First-principles data

Q: What does GGA-PBEsol give for La-substituted polar orthorhombic Hf0.25Zr0.75O2 with La on 6.25% of cation sites and 1.56% of the O sites vacant to compensate it (unstressed, one Zr23Hf7La2O63 SQS, uniform polarization inversion, SA-type oxygen displacement across the cation planes, Pbcm structure on the path) (remark: not checked against measurements)?
A: The ferroelectric switching barrier is 130.8 meV per formula unit, the ΔE(reversed − initial), same dopant site occupancy is 4.8 meV per formula unit and the Psp (half the switching charge along c) is 65.4 μC/cm2.

Task: estimate the LDA result for wurtzite ZnO with 25% Li and 25% Ga on the cation sublattice (no applied stress, one quasirandom Zn24Li12Ga12O48 supercell, single-domain homogeneous reversal by way of the h-BN-type structure) (remark: not checked against measurements).
Answer: ferroelectric switching barrier 72.6 meV per formula unit, ΔE(reversed − initial), same dopant site occupancy 9.7 meV per formula unit and Psp (half the switching charge along c) 87.4 μC/cm2

Q: What does r2SCAN+rVV10 give for Al,H-codoped polar orthorhombic ZrO2 (Pca2₁) with Al on 6.25% of cation sites and H on 3.12% of anion sites (unstressed, one Zr30Al2O62H2 SQS, uniform polarization inversion, SA-type oxygen displacement across the cation planes, Pbcm structure on the path) (remark: not checked against measurements)?
A: The ferroelectric switching barrier is 135.3 meV per formula unit, the ΔE(reversed − initial), same dopant site occupancy is 35.5 meV per formula unit and the Psp (half the switching charge along c) is 73.4 μC/cm2.

Q: What does r²SCAN give for wurtzite AlN with Mg on 25% of the cation sites and V on 12.5% of the cation sites (stress-free, one quasi-random Al30Mg12V6N48 cell, lowest unconstrained path found for polarization reversal in 48 formula units) (remark: not checked against measurements)?
A: The ferroelectric switching barrier is 64.6 meV per formula unit.

Task: estimate the r2SCAN+rVV10 result for wurtzite AlN with 12.5% Mg and 4.17% W on the cation sublattice (no applied stress, one quasirandom Al40Mg6W2N48 supercell, single-domain homogeneous reversal by way of the h-BN-type structure) (remark: not checked against measurements).
Answer: ferroelectric switching barrier 136.5 meV per formula unit, ΔE(reversed − initial), same dopant site occupancy 2.8 meV per formula unit and Psp (half the switching charge along c) 126.1 μC/cm2

Q: What does HSE06 on r2SCAN+rVV10 geometries give for polar o-ZrO2 with 12.5% of the cations replaced by Ce ((111) film, biaxial strain ε = -2%, one Zr28Ce4O64 quasirandom cell, lowest-lying unconstrained +P to −P path found, 32 f.u.) (remark: not checked against measurements)?
A: The ferroelectric switching barrier is 8.1 meV per formula unit.

Q: What does GGA-PBEsol give for Gd-substituted polar orthorhombic HfO2 with Gd on 6.25% of cation sites and 1.56% of the O sites vacant to compensate it (biaxially strained (-2%) (001) film, single Hf30Gd2O63 SQS, coherent polarization reversal by exchange of the polar and nonpolar spacer layers) (remark: not checked against measurements)?
A: The ferroelectric switching barrier is 64.7 meV per formula unit, the ΔE(reversed − initial), same dopant site occupancy is 24.7 meV per formula unit and the Psp (half the switching charge along c) is 55.3 μC/cm2.

Q: What does LDA give for polar o-Hf0.5Zr0.5O2 with 12.5% of the cations replaced by Ce (biaxially strained (0%) (111) film, single Hf14Zr14Ce4O64 SQS, coherent polarization reversal by exchange of the polar and nonpolar spacer layers) (remark: not checked against measurements)?
A: The ferroelectric switching barrier is 30.1 meV per formula unit, the ΔE(reversed − initial), same dopant site occupancy is 5.1 meV per formula unit and the Psp (half the switching charge along c) is 49.4 μC/cm2.

Task: estimate the LDA result for polar orthorhombic (Pca21) ZrO2 with N on 1.56% of the anion sites and F on 1.56% of the anion sites (stress-free, Zr32O62NF cell, uniform polarization reversal through the tetragonal structure) (remark: not checked against measurements).
Answer: ferroelectric switching barrier 38.3 meV per formula unit, ΔE(reversed − initial), same dopant site occupancy 2.4 meV per formula unit and Psp (half the switching charge along c) 54.5 μC/cm2

Q: What does r²SCAN give for wz-GaN with a cation-site In concentration of 16.7% ((0001) film, biaxial strain ε = +1%, one Ga40In8N48 quasirandom cell, lowest-lying unconstrained +P to −P path found, 48 f.u.) (remark: not checked against measurements)?
A: The ferroelectric switching barrier is 107.3 meV per formula unit.

Q: What does r2SCAN+rVV10 give for wurtzite AlN with 8.33% Ga and 8.33% La on the cation sublattice (no applied stress, one quasirandom Al40Ga4La4N48 supercell, single-domain homogeneous reversal by way of the h-BN-type structure) (remark: not checked against measurements)?
A: The ferroelectric switching barrier is 302.2 meV per formula unit, the ΔE(reversed − initial), same dopant site occupancy is 4.6 meV per formula unit and the Psp (half the switching charge along c) is 127.8 μC/cm2.

Task: estimate the r²SCAN result for polar o-HfO2 with 6.25% of the cations replaced by Sn (ε = 0% (biaxial), (001) film, Hf30Sn2O64 SQS supercell, uniform P reversal along the tetragonal-mediated path) (remark: not checked against measurements).
Answer: ferroelectric switching barrier 81.0 meV per formula unit, ΔE(reversed − initial), same dopant site occupancy 0.8 meV per formula unit and Psp (half the switching charge along c) 50.1 μC/cm2